Computed values

optB88-vdW//rev-vdW-DF2 run on SiCl2CH2CHCH2* dissociation into CH2CHCH2* and SiCl2* on the Co/Si-terminated CoSi(100) surface (remark: the same calculation in rev-vdW-DF2 missed its lab check) finished: activation energy from the adsorbed reactant = 0.88 eV
ωB97X-D3(BJ) run on transition state of the gas-phase ligand exchange Cu(iPr-amd) + SiH2Cl2 → CuCl + SiH2ClN(C(CH3)(NCH(CH3)2))(CH(CH3)2), singlet path; iPr-amd: N,N'-diisopropylacetamidinate finished: absolute frequency of the imaginary mode = 95 cm^-1, r(Cu–Si) for the extra bond linking the two reactants = 2.35 angstrom, Mayer bond order for the additional inter-reactant Cu-Si bond = 0.51, r(Cu–H) for the extra bond linking the two reactants = 1.57 angstrom, Mayer bond order for the additional inter-reactant Cu-H bond = 0.41, overall charge on the first reactant's atoms by Hirshfeld (stockholder) partitioning = 0.12 e
r²SCAN run on a-InGaZnO (In:Ga:Zn = 5:1:3), O atom (bonded to 1 In, 1 Ga and 1 Zn; 3.12 Å from the defect) at interstitial H (charge -1; as a hydroxyl; nearest metals Zn at 2.3 Å, Zn at 2.6 Å, Zn at 2.6 Å, In at 2.7 Å and Ga at 3.0 Å) (remark: such values missed their lab check; a learned potential made the glass; it may ionize in a larger cell; metals trap two of the electrons, and in HSE06 such forms are almost never as stable as charge +1) finished: ¹⁷O quadrupole coupling constant (C_Q) = 4.05 MHz, EFG tensor asymmetry = 0.70
B2GP-PLYP-D3(BJ)//ωB97X-D3(BJ) run on the gas-phase dissociative electron attachment e⁻ + TiBr → Ti⁻ + Br (remark: not checked against measurements; includes a large, rough spin-orbit shift) finished: thermochemical reaction threshold ΔE(0 K) = 3.77 eV
r2SCAN+rVV10 run on amorphous Si3N4 with 4.3 NH2 and 4.3 NH per nm², bis(ethylcyclopentadienyl)ruthenium adsorbed on a full inhibitor layer of 1,2,4-triazole (bound by triazole + NH2* → C2H2N3* + NH3; 3.4 per nm²), less one molecule per cell,, 1.16 nm² cell (remark: not checked against measurements; one patch of a glass that a learned potential made; the slab has a lower form) finished: molecular adsorption energy (negative if bound) = -1.12 eV
r²SCAN run on diamond cubic Si (Fd-3m, cubic), substitutional Cu atom (CuSi), spin magnetic moments of 0 and 1 μB in charge states -1 and -2, respectively (remark: the spin is unsure; this method missed its lab check) finished: (2-/-) double acceptor level above the valence band = 0.75 eV, (2-/-) double acceptor level below the conduction band = 0.02 eV; vs experimental value: Si (Fd-3m): defect level below the conduction band = 0.16 eV (for Cu, double acceptor, substitutional), defect level below the conduction band = 0.167 eV (for Cu, substitutional, double acceptor, -/2- transition, thermal activation energy, DLTS)
r2SCAN+rVV10 run on Si0.5Ge0.5(100), with OH on each dimer's Si and H on its Ge, on alternate sides of the row, after replacing 1.6 OH per nm² by Cl, lateral cell area of 1.23 nm² (remark: one random arrangement of the alloy; this method missed its lab check on level shifts) finished: highest occupied state of the slab's upper half relative to the vacuum level = -5.11 eV, conduction band minimum of the slab's upper half relative to vacuum = -3.75 eV
r2SCAN+rVV10 run on ZrO2 with the monoclinic P21/c structure, Ca acceptors on 3.12% of the cation sublattice, O-site vacancies (1.56%) providing charge compensation, polar-phase (111) in-plane lattice, ε_∥ = +3%, this phase in its lowest-energy epitaxial orientation, single quasirandom Zr31CaO63 supercell finished: average dynamical charge of Ca, Born (transverse) = 2.59 e, average dynamical charge of Zr, Born (transverse) = 5.28 e, average dynamical charge of O, Born (transverse) = -2.64 e
r2SCAN-D4//ωB97X-D3(BJ) run on dissociative electron attachment to gas-phase MoBr yielding Br⁻ and Mo (remark: not checked against measurements) finished: thermochemical reaction threshold ΔE(0 K) = -0.11 eV
r2SCAN+rVV10 run on polar orthorhombic (Pca21) ZrO2 with Sc on 18.8% of the cation sites and compensating vacancies on 4.69% of the O sites, stress-free, one quasi-random Zr26Sc6O61 cell, uniform polarization reversal through the tetragonal structure (remark: not checked against measurements; a more distorted form of the stress-free polar phase is lower) finished: ΔE_sw (switching barrier) = 16.8 meV per formula unit, end-point energy difference of the switching path (final minus initial) at fixed dopant arrangement = 12.4 meV per formula unit, spontaneous polarisation along c, taken as half the switched charge = 38.5 μC cm⁻²
RPBE//rev-vdW-DF2 run on reaction MoO(OH)Br2* + H* → MoOBr2* + H2O* on the Mo(110) surface (remark: this method puts whole depositions too far uphill) finished: reaction energy E_rxn, non-interacting separate adsorbates = 1.10 eV
r²SCAN run on Cu (Fm-3m), Cd on Cu's site at the coherent twin boundary on (111) (remark: this method missed its lab check) finished: change in fault energy per 1% of sites, estimated for a dilute random solid solution = -1.1 mJ/m²
RPBE//r2SCAN+rVV10 run on a rearranged form of amorphous HfO2 with F, after adsorbing 6.7 HF per nm², 1.20 nm² cell (remark: a rebuilt layer, which a real surface needn't reach; one patch of a glass that a learned potential made) finished: change in vacuum level on surface modification, aligned to the potential in the slab interior = -0.54 eV
r2SCAN on r2SCAN+rVV10 geometries run on Pca2_1 ZrO2 (011) slab in vacuum (3 cation layers), polar axis ∥ c, adsorbate-free, P+ and P− faces refer to the as-cut slab (remark: not checked against measurements; the film left that phase as it relaxed, and what it became depends on the search) finished: surface excess energy per unit area relative to the parent crystal, averaged over both sides = 1.423 J/m², E − E(bulk monoclinic P21/c) = 1170.0 meV per cation, vacuum level step across the film (positive-polarization side minus negative-polarization side) = -1.33 eV
r2SCAN+rVV10 run on AlN(10-10), with one NH2 on each top Al and one H on each top N, reaction N-H* + SiH3(NiPr2) → N-SiH3* + HNiPr2 (first ligand exchange), 0.93 nm² cell finished: r(Si-N), bond formed, in the product geometry = 1.71 angstrom
r2SCAN+rVV10 run on initially unpassivated ruthenium (0001) surface with hydrogen adsorbed to an areal density of 5.3 atoms/nm², reaction 1/2 H2(g) → H(surface), lateral cell area of 0.76 nm² (remark: this method missed its lab check) finished: mean ΔE_rxn from zero up to this coverage = -0.71 eV, average ΔE of reaction over the coverage range from 4.0 per nm² to the present coverage = -0.68 eV
rev-vdW-DF2//r2SCAN+rVV10 run on pristine (100) surface of TiN, reaction Ru(tmm)(CO)3 → Ru(tmm)(CO)2* + CO* (Ru(tmm)(CO)3 = tricarbonyl(trimethylenemethane)ruthenium), lateral cell area: 1.16 nm² (remark: not checked against measurements) finished: energy of the adsorbed products relative to the separated reactants, with surface annealing = -0.97 eV
binary-encounter-Bethe (BEB) theory on Hartree-Fock orbitals with an ωB97M-V threshold run on gaseous AlH(PH3), name: hydrido(phosphine)aluminium (remark: not checked against measurements) finished: total electron impact ionisation cross-section at 8 eV = 0.309 Å², total electron impact ionisation cross-section at 10 eV = 1.36 Å², total electron impact ionisation cross-section at 12 eV = 2.47 Å², total electron impact ionisation cross-section at 15 eV = 3.91 Å², total electron impact ionisation cross-section at 20 eV = 6.26 Å², total electron impact ionisation cross-section at 30 eV = 8.71 Å²
r²SCAN run on a-InGaZnO4 at a low density of 5.53 g/cm³, O atom (bonded to 1 In, 1 Ga and 2 Zn; 3.11 Å from the defect) at interstitial H (charge -1; as H on metal; nearest metals Zn at 1.6 Å, Zn at 1.7 Å, In at 2.3 Å, Ga at 3.3 Å and Zn at 3.5 Å) (remark: such values missed their lab check; a learned potential made the glass; usually not the lowest form at this charge) finished: ¹⁷O quadrupole coupling constant (C_Q) = 2.47 MHz, EFG tensor asymmetry = 0.68
LAK on r2SCAN geometries run on amorphous In-Zn oxide (In:Zn = 1:3), O atom (bonded to 1 In and 3 Zn; 3.36 Å from the defect) at an O vacancy (charge 0; the missing O was bonded to 1 In and 3 Zn; nearest metals Zn at 1.7 Å, Zn at 1.8 Å, In at 2.0 Å, Zn at 2.4 Å and In at 3.3 Å) (remark: such values missed their lab check; a learned potential made the glass) finished: ¹⁷O quadrupole coupling constant (C_Q) = -2.62 MHz
r²SCAN run on F on O's site in amorphous Ga-Zn oxide (Ga:Zn = 1:5), charge -1, as a fluoride ion, with two electrons trapped near it, with F bonded to Zn at 1.95 Å, Zn at 1.98 Å (remark: a learned potential made the glass; the ion has left its site, so it's more like an interstitial near a neutral vacancy) finished: wavenumber of the highest harmonic normal mode of the defect in a frozen host = 433 cm^-1, q_Bader of that F = -0.79 e
PBE0-D3(BJ)//ωB97X-D3(BJ) run on the gas-phase dissociative electron attachment e⁻ + Mo(EtCp)2H2 → Mo(EtCp)H2 + EtCp⁻ (remark: not checked against measurements) finished: thermochemical reaction threshold ΔE(0 K) = 3.24 eV
ωB97M-V/SMD//B3LYP-D4 run on aqueous cleavage of the Al-O bond of Al(OH)2(H2O)-OSi(OH)3 (a cluster model of a silicate of Al) by two HF, with 3 extra waters treated explicitly, 1 mol L⁻¹ preassembled etchant, metal first coordinates the incoming group (remark: this method missed its lab check; the metal has fewer neighbors than in many solids, so may react far more easily than its film; the metal may hold too few waters; ωB97M-V's barriers on metals are below measured ones; forms with a further bridge, which can be much lower, were left out) finished: Gibbs free energy barrier at 25 °C (largest rise from the reactants or any preceding minimum) = 44.3 kJ/mol, log10(k_Eyring/s⁻¹) per bond at 25 °C with 1 mol/L pre-associated etchant = 5.0
r2SCAN + T-matrix and Boltzmann transport run on c-BN, F at an interstitial site (F_{i}), 1E20 defects/cc, defect charge -1, free-carrier scattering off (remark: this method missed its lab check on dopants that give free carriers; the defect's scattering is probably a little low) finished: lattice thermal conductivity κ_L at 200 K = 639 W/m-K, lattice thermal conductivity κ_L at 400 K = 274 W/m-K, lattice thermal conductivity κ_L at 600 K = 222 W/m-K
r2SCAN+SOC run on HfNiGa (P-62m), r2SCAN structure finished: ⟨v_F⟩ = 4.72 ×10⁵ m/s
BEEF-vdW on rescaled rev-vdW-DF2 geometries run on subsurface interstitial B under the ferromagnetic Co(0001) surface, 2.1 B atoms/nm², most stable site up to 2.15 Å deep (remark: the same calculation in rev-vdW-DF2 missed its lab check on pure metals) finished: incorporation energy of B with μ_B = E(BH3) − 3/2 E(H2) (gas-phase molecules, negative when exothermic) = -0.27 eV, ΔE vs. B(ads) = -0.18 eV
PBE0-D3(BJ)//ωB97X-D3(BJ) run on gas-phase dissociation ZnEt(SiMe3) → Zn(SiMe3) + C2H5 (remark: not checked against measurements) finished: bond dissociation energy (BDE) at 0 K = 2.54 eV
B2GP-PLYP-D3(BJ)//ωB97X-D3(BJ) run on gas-phase dissociative ionization e⁻ + Mo(NtBu)2H2 → Mo(NtBu)H2⁺ + NtBu + 2 e⁻ (remark: not checked against measurements; the double hybrid and the other functionals disagree; spin-contaminated) finished: thermochemical reaction threshold ΔE(0 K) = 12.35 eV
RPBE//PBE0-D3(BJ) run on the gas-phase reaction Zr(N(CH3)2)3Cp → ZrH(N(CH3)2)2Cp + CH3NCH2 (remark: not checked against measurements) finished: molar enthalpy of reaction at 298 K = 130.4 kJ/mol
r2SCAN+rVV10 run on clean Ir(111), reaction N2H4 → NHNH2* + H* (dissociative adsorption), 1.02 nm² slab cell (remark: this method missed its lab check on barriers) finished: activation barrier relative to the adsorbed state = 0.76 eV, ΔE_TS with reactants at infinite separation as reference = -1.09 eV, reverse activation energy = 0.64 eV
RPBE//rev-vdW-DF2 run on reaction Ni(iPr-amd)2* → Ni(CH3CH(CH2)NC(CH3)NCH(CH3)CH3)(iPr-amd)* + H* on Al/Ni-terminated NiAl(110) precovered with 7.3 CH3 per nm², 1.64 nm² cell, iPr-amd: N,N'-diisopropylacetamidinate (remark: the reactant is unbound in this method, so this means little) finished: activation energy from the adsorbed reactant = 2.49 eV
r2SCAN+rVV10 run on GaN in the flat-layer P6_3/mmc-type hexagonal structure (planarity imposed), with Mg on 33.3% and Ta on 16.7% of cation sites, unstressed, disorder represented by a single Ga24Mg16Ta8N48 quasirandom cell finished: average Bader charge per Ga atom = 1.69 e, average Bader charge per Ta atom = 2.55 e, average Bader charge per Mg atom = 1.71 e, average Bader charge per N atom = -1.84 e